| compound | case | method | d(Ge–C) at the TS (bond formed) [Å] | d(H–Si) at the TS (bond formed) [Å] | d(Ge–H) at the TS (bond cleaved) [Å] | lower bound on the imaginary frequency of the transition state [cm^-1] |
|---|---|---|---|---|---|---|
| stepped 4H-SiC(0001) surface with bilayer steps, H-terminated except at the reaction site | reaction GeH4(g) → GeH3* + H* (dissociative adsorption; GeH3 goes to the C atom and H to the Si atom) at an atom of a step's edge and a top atom bonded to it (bare C and bare Si), A = 2.62 nm² per surface cell | r2SCAN+rVV10 | 2.76 | 1.65 | 1.76 | 188 |